Computed values

Crystal & Space group & System & Theory & Result & lab value \\
\hline
tribromoborane & P6_3/m & - & r²SCAN & crystal density 3.541 g/cm³; mean nearest-neighbour (NN) spacing 2.366 Å; lattice parameter a 9.292 Å; length of lattice vector c 3.142 Å; average nearest-neighbor distance at the 9-coordinate B site 2.751 Å & density 3.41 g/cm³ (hexagonal, calculated from crystal structure), a = 6.406, c = 6.864 Å (BCl3 type, 90 K) \\
Na2NiO2 & Immm & - & PBEsol & crystal density 3.726 g/cm³; mean nearest-neighbour (NN) spacing 2.051 Å; lattice parameter a 2.835 Å; b-axis lattice constant 4.565 Å; length of lattice vector c 9.414 Å; shortest Ni nearest-neighbor distance 1.876 Å & - \\
ordered CoGe0.5Si0.5 & Pmn2_1 & - & PBEsol & crystal density 7.536 g/cm³; mean nearest-neighbour (NN) spacing 2.290 Å; lattice parameter a 2.967 Å; b-axis lattice constant 5.411 Å; length of lattice vector c 5.999 Å; average nearest-neighbor distance at the 10-coordinate Co site 2.522 Å & - \\
perovskite potassium nickel trifluoride & - & +1.2% [110] uniaxial strain & PBE & crystal density 3.838 g/cm³; mean nearest-neighbour (NN) spacing 2.194 Å; minimum first-shell distance around K 2.853 Å; distance from K to its farthest first-shell neighbor 2.901 Å; ⟨ε⊥⟩ -0.361 % & unstrained KNiF3 (cubic perovskite, Pm-3m): density 3.986 g/cm³ (298 K, X-ray density) \\